{"compound": "Au3 Pd1 Sn6", "space_group": "No. 156", "method": "DFT-LDA", "remark": "doubtful: the average over energy may be far from the value at the Fermi level itself, and can even change the other way", "average DOS within approximately ±0.2 eV of the Fermi level [states/eV per atom]": 0.417}